Simulation summary

formula; space group; system; measured; functional; WF [eV]
(001) Ir3Si surface; I4/mcm, #140; IrSi-terminated, with 2 Ir beneath; -; r2SCAN; 4.73
(001) La3Au4Al2 surface; C2/m, #12; Au-terminated, with Al beneath; -; r2SCAN; 3.39
(0001) Ta4AlC3 MAX phase surface; -; Ta-terminated, with C beneath; -; r2SCAN; 5.20
(010) TmNiGa4 surface; Cmcm, #63; terminated by half a layer of Ga, with Ga beneath; -; r2SCAN; 4.36
(001) LaZn2Al surface; Cmcm, #63; terminated by half a layer of Zn, with Zn beneath; -; r2SCAN; 3.77
(101) Ba2Nb5O9 surface; P4/mmm, #123; terminated by half a layer of O, with BaNbO, NbO, BaNbO, 2 O and Nb2O2 beneath; -; r2SCAN; 2.27
(112) Ag2CuAsO4 surface; P1, #1; terminated by half a layer of O, with O, O and O beneath; -; r2SCAN; 5.74
(103) Pr6N3S4Br surface; Pnma, #62; terminated by Br (out of SBr), with PrS, PrBr, S, S (out of SBr) and S beneath; -; r2SCAN; 4.07
(100) SRO surface; Cm, #8; terminated by 2 O, with Ru beneath; SrRuO3 (perovskite, Pnma): work function = 5.2 eV; r2SCAN; 4.92
(20-1) Ni3Cu surface; C2/m, #12; terminated by half a layer of Cu, with Ni beneath; -; r2SCAN; 4.61
(010) Sc6Se2S surface; P21/c, #14; Sc-terminated, with S beneath; -; r2SCAN; 3.06
D022 VPt3; I4/mmm; (001) surface, ending in half a plane of Pt over VPt; -; r2SCAN; 4.87
(101) Pd2Ag surface; I4/mmm, #139; terminated by half a layer of Ag, with Pd beneath; -; r2SCAN; 4.70
(110) Mg2NiIr5B2 surface; P4/mbm, #127; MgIr2-terminated, with B beneath; -; r2SCAN; 4.83
(100) RhSi3P3 surface; P21, #4; terminated by half a layer of Si, with Si2P beneath; -; r2SCAN; 5.08
(110) MoGa4 surface; Im-3m, #229; terminated by 2 Ga, with MoGa2 beneath; -; r2SCAN; 3.42
(110) Cs9Tl4O3 surface; I23, #197; Cs-terminated, with Cs, O (out of CsO) and 2 Cs beneath; -; r2SCAN; 1.90
(100) Co5Ni2 surface; C2/m, #12; Co-terminated, with Ni, Co and Co beneath; -; r2SCAN; 4.29
Mg2In; P-62m; (11-20) surface, ending in 2 Mg over 3 In; -; r2SCAN; 3.64
(110) cobalt triphosphide surface; Im-3, #204; P-terminated, with 2 P beneath; -; r2SCAN; 5.14
(10-11) Ca3Pt7Al2 surface; R-3m, #166; terminated by half a layer of Ca, with Pt beneath; -; r2SCAN; 3.33
(010) Rh6GaAl5 surface; Cmmm, #65; Rh2GaAl-terminated, with Rh2Al2 beneath; -; r2SCAN; 4.91
(331) Gd2V2O7 surface; Fd-3m, #227; O-terminated, with O and Gd3VO4 beneath; -; r2SCAN; 4.02
(100) half-Heusler ScPtSb surface; F-43m, #216; ScSb-terminated, with Pt beneath; -; r2SCAN; 3.37
(100) HfIr3 surface; Pm-3m, #221; HfIr-terminated, with 2 Ir beneath; -; r2SCAN; 4.80
(100) Cr3GeN surface; P-421m, #113; Cr-terminated, with CrGeN beneath; -; r2SCAN; 3.57
(110) CoGa4 surface; Im-3m, #229; terminated by half a layer of Ga, with CoGa2 beneath; -; r2SCAN; 4.18
(010) Sc3Se2S surface; Immm, #71; Sc3Se2S-terminated, with Sc3Se2S beneath; -; r2SCAN; 2.93
(101) Hf2Al surface; I4/mcm, #140; Hf-terminated, with Al beneath; -; r2SCAN; 3.76
(110) La2Bi surface; I4/mmm, #139; terminated by half a layer of La, with LaBi beneath; -; r2SCAN+rVV10; 3.07
(01-12) Mg2Ni3Ga surface; R-3m, #166; NiGa-terminated, with Mg beneath; -; r2SCAN; 4.45
(100) La2MnAgAs2O2 surface; P-4m2, #115; LaMnAsO-terminated, with LaAgAsO beneath; -; r2SCAN; 3.57